1. trigonal Br6HfMg (P-31c): r²SCAN+rVV10 bulk modulus 16 GPa